Computed values

methylated amorphous SiO2 (a model of SiOCH), with 2.8 Si-CH3 and 1.4 OH per nm², bis(cyclopentadienyl)cobalt adsorbed, 1.45 nm² cell, gas at 10 Pa
functional: transition-state theory on r2SCAN+rVV10
remark: not checked against measurements; one patch of a glass that a learned potential made; the slab may have a lower form
log10 of the equilibrium fractional coverage by the intact molecule, ignoring reactions (250 °C): -7.4

a-In<sub>2</sub>O<sub>3</sub>, In atom (bonded to 6 O at 2.05 to 2.47 Å), defect-free, quenched sample 1
functional: LAK on r2SCAN geometries
remark: such values missed their lab check, which had only other elements; a learned potential made the glass
quadrupole coupling C_Q of ¹¹⁵In: 205 MHz

the Σ7 (321)[-111] symmetric tilt grain boundary in fluorite CoSi2
functional: r2SCAN
shortest Co-Co distance: 2.63 Å
shortest Co-Si distance: 2.20 Å
shortest Si-Si distance: 2.28 Å

amorphous 2:3:1 indium-gallium-zinc oxide, In atom (neighbours O at 2.09, 2.14, 2.14, 2.24, 2.30 and 2.41 Å; nearest metal Ga at 3.12 Å), defect-free, quenched sample 2
functional: LAK ΔSCF on r2SCAN geometries
remark: not checked against measurements; a learned potential made the glass
core-level In 3d binding-energy shift (relative to its element's mean in the defect-free film): -0.07 eV

a-InGaZnO<sub>4</sub>, In atom (bonded to 5 O; 3.76 Å from the defect) at an O vacancy (charge +2; the missing O was bonded to 1 In, 1 Ga and 1 Zn; nearest metals In at 1.7 Å, Zn at 2.1 Å, Zn at 3.0 Å, Ga at 3.1 Å and Ga at 3.4 Å)
functional: LAK on r2SCAN geometries
remark: such values missed their lab check, which had only other elements; a learned potential made the glass; includes a lasting rearrangement of the glass
quadrupole coupling C_Q of ¹¹⁵In: 196 MHz

D1a MoNi<sub>4</sub>, r2SCAN structure
functional: PBEsol + Boltzmann transport with a constant mean free path
remark: the same calculation in r2SCAN missed its lab check
apparent carrier density from the size of the mean Hall coefficient at 295 K: 7.31 ×10²² cm⁻³
Hall mobility at 295 K per nm of mean free path: 0.801 cm²/(V s)

cubic diamond (carbon), substitutional Cu, charge -1, 2 unpaired electrons, no free-carrier scattering, 1e20 defects/cm³
functional: PBEsol (partly with r2SCAN force constants) + T-matrix and Boltzmann transport
remark: the same calculation in r2SCAN missed its lab check on dopants that give free carriers; leaves out scattering by the defect's spin or reorientation; rough, as its spin state depends on the k-points
mean phonon-defect scattering rate from the mass change alone (4 THz): 1.1 ns⁻¹
mean phonon-defect scattering rate from the mass change alone (6 THz): 9.0 ns⁻¹
mean phonon-defect scattering rate from the mass change alone (8 THz): 71 ns⁻¹
mean phonon-defect scattering rate from the mass change alone (12 THz): 270 ns⁻¹
mean phonon-defect scattering rate from the mass change alone (16 THz): 77 ns⁻¹
mean phonon-defect scattering rate from the mass change alone (24 THz): 77 ns⁻¹

O-vacancy defect in a-In-Ga-Zn-O of metal composition In:Ga:Zn = 2:1:1 (atomic), 171-atom sample no. 5
functional: DD-PBE0 + transition-state theory with r2SCAN prefactors
remark: a learned potential made the glass; not checked against measurements
log10 of the defect's diffusivity in cm²/s (charge +2, at 100 °C): -21.7
log10 of the defect's diffusivity in cm²/s (charge +2, at 200 °C): -17.4
log10 of the defect's diffusivity in cm²/s (charge +2, at 300 °C): -14.6
log10 of the defect's diffusivity in cm²/s (charge +2, at 400 °C): -12.7

short-circuited Ti(0001)/wurtzite Ga<sub>0.67</sub>Sc<sub>0.33</sub>N(0001)/Ti(0001) capacitor, 8 cation planes thick, ordered alloy with zigzag chains of the rarer cation, hcp Ti strained to fit the film, single domain, planes counted from the interface that the polarization points away from
functional: r2SCAN+rVV10
remark: not checked against measurements; an electrode reconstructed; an interface reacted
mean cation Bader charge in cation plane 7: 1.17 e
mean cation Bader charge in cation plane 8: 0.06 e

a free-standing (100) film of 3 cation layers cut from body-centred tetragonal (P42/mnm) ZnO, indexed on a 5.5 × 5.5 × 3.3 Å cell, bare
functional: LDA on r2SCAN+rVV10 geometries
remark: not checked against measurements
surface energy (mean of both faces): 0.8 J/m²
energy relative to the bulk wurtzite (P63mc) phase: 357.2 meV per cation
energy of the crystal that it was cut from relative to the bulk wurtzite (P63mc) phase: 73.0 meV per cation
magnitude of the difference between its faces' vacuum levels: 0.00 eV

bare Ru(0001), band of the skeletal bend at Mo bonded to five F and three Ru (mixed with the skeletal bend at Ru bonded to F and 9 Ru; Ru-F stretch of F bonded to Mo and Ru; 5 modes per cell) at the reacting site after the step MoF6 → MoF5* + F*, 1.0 nm² cell
functional: r2SCAN+rVV10
remark: not checked against measurements; the product may have lower forms
infrared intensity (per cell, field normal to the surface): 8.2 km/mol

monoclinic gallium oxide, interstitial C, charge 0, on the O site with 3 Ga at 1.84 to 1.94 Å, atom: C with 1 O at 1.26 Å and 2 Ga at 1.94 to 1.97 Å, part of the defect
functional: HSE06 ΔSCF on r2SCAN geometries
remark: such values missed their lab check
core-level C 1s binding-energy shift (relative to interstitial C at charge +4): -7.09 eV